Calculated properties

Formula, Case, Functional, Ionization potential [eV], measured
(001)-oriented B1 zinc monoxide surface, 10.7 Å thick film, PBE, 5.07, ZnO (P63mc): ionisation energy = 7.4 eV
GeAsSe, "Ga substituting for Ge (site 2 of 2) in a sheet, 1 in 8", HSE03, 5.99, -